compound; space group; system; theory; remark; result
reaction Ir(CH2CHCHCH2)(Cp)* → Ir(CH2CHCCH2)(Cp)* + H* on Ir(111); -; -; harmonic transition-state theory on rev-vdW-DF2; this method missed its lab check on barriers; "log10 k_fwd (s⁻¹) at 200 °C 12.0; log10 k_fwd (s⁻¹) at 300 °C 12.3; log10 k_fwd (s⁻¹) at 400 °C 12.5; 300 °C reverse rate constant per site at unit coverages, log10(k/s⁻¹) -16.4; log10 of the fraction of gas-phase collisions with the surface that lead to reaction at 300 °C 0.0"
H2S/monoclinic ZrO2(-111) adsorption system, bare surface; -; molecularly adsorbed at 0.75 per nm²; r²SCAN+rVV10; "not checked against measurements; at best metastable, as a reacted form is lower in r2SCAN+rVV10"; ΔE_ads (negative means binding) -0.84 eV
amorphous HfO2 on amorphous SiO2; -; "O atom (bonded to 1 Si at 1.61 Å and 1 Ti at 1.88 Å with an angle of 140°; bonded to the added Ti; 0.2 Å into the amorphous SiO2 from the interface) at Ti on Hf's site (charge -1; spin moment 1 μB; at the interface) in a stack"; PBEsol ΔSCF on HSE06 geometries; "atoms' shifts narrowly missed their lab check; one small model of the interface; the mean of any spin-split line; includes a wider rearrangement of the stack; includes this model's interface dipole"; O 1s binding energy shift relative to the average inside the defect-free amorphous HfO2 0.51 eV
gas-phase dissociation FeCp(SiH3)(CO)2⁻ → Fe(SiH3)(CO)2⁻ + Cp; -; -; ωB97M-V//ωB97X-D3(BJ); "not checked against measurements; the double hybrid and the other functionals disagree; spin-contaminated"; energy change on dissociation at 0 K 2.79 eV
Mg4 supported on H-capped Si(111), with a single H atom per top-layer Si atom; -; unreacted on the surface; PBEsol; "the same calculation in r2SCAN+rVV10 missed its lab check; a larger cell may hold a lower, longer shape; rests on an intact structure that is metastable against reacting with the surface"; energy of the heaped or upright form less the flat-lying form -0.23 eV
amorphous InGaZnO4; -; "In atom (neighbours O at 2.05, 2.05, 2.06, 2.18 and 2.34 Å; nearest metal Ga at 3.10 Å; 2.48 Å from the defect) at an O vacancy holding one H (charge 0; as H on metal; the missing O was bonded to 2 In and 1 Ga; nearest metals Ga at 2.1 Å, Ga at 2.3 Å, In at 2.5 Å, In at 2.7 Å and In at 3.4 Å)"; HSE06 on r²SCAN geometries; "not checked against measurements; a learned potential made the glass; it may ionize in a larger cell; this method's Ga and In couplings were 30 to 70% too small in two measured radicals; the isotropic part lacks core polarization; this form is never the stable one in HSE06"; "Fermi contact term for ¹¹⁵In 106 MHz; principal hyperfine parameter Aii of ¹¹⁵In (smallest in magnitude) 103 MHz; ¹¹⁵In hyperfine coupling tensor principal component (intermediate in magnitude) 103 MHz; ¹¹⁵In hyperfine coupling tensor principal component (largest in magnitude) 112 MHz"
α-cristobalite SiO2(101) slab with single (Q3) silanols at a coverage of 4.9 nm⁻²; -; "Zr atom (in C7H12NOZr; bonded to O, N and 5 C, and to O of the surface) of the adsorbed product of the step O-Zr(C5H5)(NMe2)2* + H2O → O-Zr(C5H5)(NMe2)(OH)* + HNMe2 (earlier: ZrCp(NMe2)3 binds at O-H and loses NMe2 as HNMe2), adsorption density 0.61 nm⁻²"; r²SCAN on r²SCAN+rVV10 geometries; the product may have lower forms; "Q_Bader of Zr (ground state) 2.42 e; final-state partial charge on Zr from Bader analysis, including the charge of the core hole 2.35 e; Bader electron gain ΔN of the adsorbate in response to core ionization (overestimates the transferred charge) 0.21"
gas-phase dissociative ionization e⁻ + TiF4(NCMe) → TiF3(NCMe)⁺ + F + 2 e⁻; -; NCMe: acetonitrile; ωB97M-V//ωB97X-D3(BJ); not checked against measurements; thermochemical threshold at 0 K 12.21 eV
gaseous RhF2Cl; -; name: chlorodifluororhodium; ωB97M-V without VV10//ωB97X-D3(BJ); -; μ_tot 1.66 D
amorphous TiO2 surface with an OH density of 4.1 nm⁻²; -; (ethylcyclopentadienyl)(pyrrolyl)ruthenium adsorbed, 1.46 nm² surface unit cell, gas-phase pressure of 10 Pa; transition-state theory on r²SCAN+rVV10; "not checked against measurements; one patch of a glass that a learned potential made"; log₁₀ of the equilibrium fractional surface coverage of the undissociated molecule at 250 °C, reactions excluded 0.0
Mo substituted at the Ta position in non-crystalline TaC; -; averaged over sites; RPBE on r²SCAN geometries; "not checked against measurements; a learned potential made the glass"; substitution energy relative to bulk Mo and bulk Ta 0.81 eV
amorphous Al2O3 surface with an OH density of 7.2 nm⁻²; -; inhibitor layer of hexanethiol (bound by HexSH + OH* → C6H13S* + H2O), surface cell area 1.11 nm²; rev-vdW-DF2//r²SCAN+rVV10; "r2SCAN+rVV10 missed its lab check on layers' densities and losses; one patch of a glass that a learned potential made; the slab has a lower form"; "reaction energy per added molecule from 0 to 0.9 per nm² -0.11 eV; reaction energy per added molecule from 0.9 to 1.8 per nm² -0.02 eV; reaction energy per added molecule from 1.8 to 2.7 per nm² -0.06 eV; reaction energy per added molecule from 2.7 to 3.6 per nm² -0.06 eV; reaction energy per added molecule from 3.6 to 4.5 per nm² -0.11 eV; reaction energy per added molecule from 4.5 to 5.4 per nm² 0.83 eV"
ferroelectric o-phase (Pca21) Hf0.5Zr0.5O2 (001) layer between two grounded W (110) contacts; -; 8 cation planes thick, ordered alloy, bcc W strained to fit the film, abrupt single-domain model, polarization counted from cubic fluorite, with 1 O added for each outermost cation at its top interface, polarized away from the top interface; LDA on r²SCAN+rVV10 geometries; the same calculation in HSE06 missed its lab check; "conduction-band offset from the electrode Fermi level (P away from the interface) 1.77 eV; electron Schottky barrier height with polarization pointing toward the interface 1.57 eV; φBp at the interface where P points from the electrode into the film 2.23 eV; Φp (P pointing toward the interface) 2.43 eV"
a-Ga2O3; -; "O vacancy holding one H (charge 0; as H on metal; the missing O was bonded to 3 Ga; nearest metals Ga at 1.8 Å, Ga at 2.0 Å, Ga at 2.6 Å, Ga at 2.7 Å and Ga at 3.0 Å)"; HSE06 on r²SCAN geometries; "not checked against measurements; a learned potential made the glass; it may ionize in a larger cell; this form is never the stable one in HSE06"; "In, Ga and H hyperfine-induced ESR width (SD of the full spectrum about its centre) 117.4 mT; root-mean-square width of the entire electron spin resonance spectrum arising from indium, gallium and hydrogen hyperfine interactions (neglecting the nucleus that broadens it most) 15.2 mT; normalized participation ratio of the spin density (~180-atom cell) 0.031"
3C-silicon carbide; -; H_{i}–Va_{C} complex, 3C polytype, charge 0, spin 1/2, about C2v symmetry, nucleus: Si with 1 H at 1.63 Å and 3 C at 1.87 to 1.89 Å, with the most spin, mean of 2 alike; PBEsol on HSE06 geometries; another electronic state than HSE06's; net unpaired spin inside the atomic Voronoi polyhedron 0.012 electrons
bare Ru(0001); -; "Si atom (in SiH; bonded to H, and to 3 Ru of the surface) of the adsorbed product of the step SiH3(NiPr2) → SiH3* + NiPr2*, coverage 0.99 per nm²"; r²SCAN on r²SCAN+rVV10 geometries; the product may have lower forms; "Q_Bader of Si (ground state) 1.63 e; final-state partial charge on Si from Bader analysis, including the charge of the core hole 0.51 e; Bader electron gain ΔN of the adsorbate in response to core ionization (overestimates the transferred charge) 1.82"
monoclinic HfO2(-111) hydroxylated to 2.3 bridged and 2.3 terminal OH groups/nm²; -; intact adsorbed SiH2(NHtBu)2, adsorption density 0.76 nm⁻²; r²SCAN on r²SCAN+rVV10 geometries; -; E_vac(with adsorbate) − E_vac(without adsorbate) -0.44 eV
Si22C22O33H66 supercell representing low-k OSG (SiCOH) with one terminal methyl per Si; -; reaction Si-CH3 + HF → Si-F + CH4 of one molecule with one Si-CH3 bond, scission of one 1.86 Å bond chosen for its low-lying transition state, with 2 O and 2 C around the attacked silicon and 3 H and 1 Si around the leaving carbon, whose other bonds lie 110°, 111° and 112° from it; r²SCAN+rVV10; "this method missed its lab check on reaction energies; the glass is a bond-switching model"; energy change on reaction (starting from the free gas and the empty glass, by-product lost to the gas phase, negative if energetically favoured) -1.68 eV
copper dialuminide; #140; O bound to the Al vacancy, O in 3-fold Al coordination; r2SCAN; -; "O vibrational energy ħω (lowest of three modes, frozen host lattice) 36 meV; O vibrational energy ħω (middle of three modes, frozen host lattice) 65 meV; energy of the highest of the three local vibrational modes of O in a frozen host lattice 71 meV"
wurtzite GaN; P63mc; interstitial F, charge 0, spin 1/2, about Cs symmetry, nucleus: Ga with 4 N at 1.96 to 1.97 Å, 2.63 Å from the atom with the most spin; PBEsol on HSE06 geometries; "this charge is never the stable one; the isotropic part lacks core polarization"; "⁶⁹Ga isotropic hyperfine coupling -20.3 MHz; axial hyperfine coupling constant b of ⁶⁹Ga (with A∥ = a + 2b) 1.18 MHz"
bare Co(0001); -; Cl atom (bonded to 3 Co of the surface) of reacted ClF3 (split into Cl (on Co) and 3 × F (on Co)), coverage 1.19 per nm²; RPBE ΔSCF on r²SCAN+rVV10 geometries; "not checked against measurements; other products may be lower"; XPS chemical shift of Cl 2p3/2 vs. Cl bonded to 3 F in ClF3(g) (adsorbate-free surface work function added) -9.09 eV
polar orthorhombic (Pca21) Hf0.5Zr0.5O2 with Ce on 12.5% of the cation sites; -; (111) film at -2% biaxial strain, one quasi-random Hf14Zr14Ce4O64 cell, single domain, axis 1 the long one and 3 along the polarization as counted from fluorite; PBEsol; not checked against measurements; "elastic modulus C11 385 GPa; elastic modulus C22 390 GPa; elastic modulus C33 381 GPa; elastic modulus C23 145 GPa; elastic modulus C13 142 GPa; elastic modulus C12 167 GPa"
amorphous oxide with a metal composition of In:Ga:Zn = 1:1:2; -; "O atom (neighbours Zn at 1.92 Å (which has 4 O), Zn at 1.97 Å (6 O), In at 2.12 Å (5 O), Ga at 2.17 Å (6 O); 2.95 Å from the defect) at an O vacancy (charge 0; the missing O was bonded to 1 In, 1 Ga and 2 Zn; nearest metals Zn at 1.8 Å, Ga at 2.1 Å, In at 2.5 Å, Zn at 2.6 Å and Zn at 2.9 Å)"; r²SCAN with a full core hole; "such values missed their lab check; a learned potential made the glass"; "O K-edge absorption onset shift relative to the same atom without the defect -0.74 eV; centre-of-gravity shift of the O K-edge absorption spectrum with respect to the same atom in the defect-free cell 0.03 eV"
zinc-blende AlAs; F-43m; vacancy of As next to interstitial H, in its lowest form at each charge; DD-r²SCAN; not checked against measurements; "(-/0) defect level above the top of the valence band 1.91 eV; pressure coefficient of ε(0/-1) − EV -4 meV/GPa; pressure coefficient of EC − ε(0/-1) -15 meV/GPa"